DFT results

crystal, case, method, remark, result
"hydroxylated monoclinic HfO2(-111), with 2.3 terminal OH and 2.3 bridging OH per nm²", "band of the skeletal bend at C bonded to C and three F (mixed with the skeletal bend at C bonded to C and two O; the 3rd highest in wavenumber of 4 such; 3 modes per cell) at the reacting site after the step OH* + CF3COOH → O2CCF3* + H2O, 1.3 nm² cell", r²SCAN+rVV10, the product may have lower forms, share of the named motion in the band 49 %
3C-SiC, Sb_Si, DD-RSH-CAM + a hydrogenic model with r²SCAN's band mass, this method missed its lab check, transition level above valence band (+1/0) 2.40 eV; transition level below conduction band (+1/0) 0.04 eV
N2_ad → 2 N_ad on Rh(111) with a preadsorbed Cl layer of 7.0 atoms nm⁻², A = 1.01 nm², RPBE//rev-vdW-DF2, "the layer rearranges into a higher form than its reference, and a lower one may exist; it binds differently on the clean surface", "energy of the transition state less that on the clean surface, both relative to the gas 1.69 eV"
the aqueous half-reaction [VO(OH)3] + H2O + H⁺ + e⁻ ⇌ [VO(OH)2(H2O)2], -, r²SCAN-D4/SMD//B3LYP-D4 with 12 explicit outer waters, the method's mean absolute error on like measurements is 0.30 V, standard reduction potential vs SHE 0.14 V